Simulation summary

NbW2Se2S3Cl [No. 6] (anion: Cl) was studied in HSE06+D3, where its energy change on hydrolysis to give HCl equals -0.28 eV per H₂O.